Formula, Space group, Case, Method, Zero-frequency IPA refractive index n(0), Long-wavelength birefringence in the independent-particle approximation
GaTaO4, Cmmm, "gap: HSE06, wavelength: 589, thickness: 500", "r2SCAN with independent particles and HSE06's gap, at long wavelengths", 2.09, 0.173
LiBO2, Pna21, "gap: HSE06, wavelength: 589, thickness: 500", "r2SCAN with independent particles and HSE06's gap, at long wavelengths", 1.64, 0.004
Rb2TeSe4, C2/m, "gap: G0W0, wavelength: 589, thickness: 500", "r2SCAN+rVV10 with independent particles and G0W0's gap, at long wavelengths", 2.67, 0.427
double perovskite K2NaAlH6, -, "gap: HSE06, wavelength: 589, thickness: 500", "r2SCAN with independent particles and HSE06's gap, at long wavelengths", 1.73, 0.000
orthorhombic LiGaS2, -, "gap: G0W0, wavelength: 589, thickness: 500", "r2SCAN+rVV10 with independent particles and G0W0's gap, at long wavelengths", 2.09, 0.014
Li2ThN2, P-3m1, "gap: HSE06, wavelength: 589, thickness: 500", "r2SCAN with independent particles and HSE06's gap, at long wavelengths", 2.41, 0.238
NaFeO2, Fd-3m, "gap: own, wavelength: 589, thickness: 500", "r2SCAN+U with independent particles and r2SCAN+U's gap, at long wavelengths", 2.15, 0.009
Ba3GaSnH5, R3m, "gap: HSE06, wavelength: 589, thickness: 500", "r2SCAN with independent particles and HSE06's gap, at long wavelengths", 2.73, 0.363
NaHS, P21/m, "gap: HSE06, wavelength: 589, thickness: 500", "r2SCAN+rVV10 with independent particles and HSE06's gap, at long wavelengths", 1.82, 0.025
Ta2SeI6, P-1, "gap: HSE06, wavelength: 589, thickness: 500", "r2SCAN+rVV10 with independent particles and HSE06's gap, at long wavelengths", 2.75, 0.325
Cs2LiCoCl6, P-3m1, "gap: HSE06, wavelength: 589, thickness: 500", "r2SCAN+rVV10 with independent particles and HSE06's gap, at long wavelengths", 1.80, 0.000
Ca3AlSb3, Cmce, "gap: HSE06, wavelength: 589, thickness: 500", "r2SCAN+rVV10 with independent particles and HSE06's gap, at long wavelengths", 3.16, 0.090